compound	space group	case	theory	remark	E$_{vac}$ − E$_{F}$ [eV]
cubic Y$_{2}$NiZn	Fm$\bar{3}$m, no. 225	(110) slab, 4.8 Å thick film	DFT (LDA)	-	2.56
HfTi2C2	R-3m	(11-20) surface, 6.3 Å film	DFT-r2SCAN	-	3.25
tetragonal SrAu$_{2}$Zn$_{2}$	P4/nmm, no. 129	(100) slab, 4.5 Å thick film	DFT-r2SCAN	-	3.59
hexagonal Ca$_{3}$IrAl$_{3}$Si$_{2}$	P$\bar{6}$2m, no. 189	(10$\bar{1}$0) slab, 11.8 Å thick film	HISS+SOC	-	2.95
LaRhIn	P-62m	(10-10) surface, 19.6 Å film	DFT-r2SCAN	-	2.81
ScRh3	Pm-3m	(111) surface, 6.7 Å film	rVV10	-	4.70
tetragonal Mg$_{5}$ZnGa$_{4}$	P4/mmm, no. 123	(110) slab, 7.0 Å thick film	DFT-r2SCAN	doubtful: the cells may differ in a second way, such as a distortion that only some of them made, so their differences needn't come from the stated change	4.03
SrZn2Al5	Immm	(100) surface, 10.4 Å film	DFT-r2SCAN	-	3.79
trigonal Ti$_{3}$Pd$_{4}$In$_{2}$	P$\bar{3}$m1, no. 164	(10$\bar{1}$0) slab, 7.7 Å thick film	PBEsol+SOC	doubtful	4.31
rhombohedral Pt$_{2}$CuIn$_{4}$	R$\bar{3}$m, no. 166	(10$\bar{1}$1) slab, 3.7 Å thick film	BEEF-vdW	-	4.14
tetragonal Tl$_{2}$HgSiTe$_{4}$	I$\bar{4}$2m, no. 121	(001) slab, 10.5 Å thick film	DFT-HSE06	-	5.17
rhombohedral Ta$_{6}$Nb	R$\bar{3}$, no. 148	(11$\bar{2}$0) slab, 12.3 Å thick film	r2SCAN+SOC	-	4.21